Co₂CuMnN (P2/m, no. 10), Zn replacing Cu (ZnCu), 1-in-6 replacement by PBEsol => substitution energy -0.65 eV
La₂O₆ScY (R3, no. 146) by MACE-MPA-0 (machine-learned potential) => transverse speed of sound in a polycrystal 2.930 km/s, elastic Debye temperature 392.6 K
Al₂GaIn₃Sb₆ (P31m, no. 157) by r2SCAN => formation energy -0.22 eV/atom
As₄Ga₅InP₂ (Pmm2, no. 25), neutral antisite Ga on the As sublattice (GaAs) (site 3 of 4), 24-atom simulation cell by PBEsol => calculated gap between filled and empty levels 0.000 eV